Q: What does r²SCAN on HSE06 geometries give for the Mo interstitial in gallium nitride (charge +3, spin 3/2, about Cs symmetry, nucleus: Ga with 4 N at 1.91 to 2.02 Å, 2.81 Å from the atom with the most spin) (remark: the sign means little, as η is near 1)?
A: The quadrupole coupling eQVzz/h of ⁶⁹Ga is 26.3 MHz.